Simulation summary

We ran r2SCAN+U on tetragonal CrCuTeO6 (P4_2nm) and found that its avg. Bader charge (Cu) is 1.49 e, its avg. Bader charge (Cr) is 2.00 e, its avg. Bader charge (Te) is 3.46 e and its avg. Bader charge (O) is -1.16 e.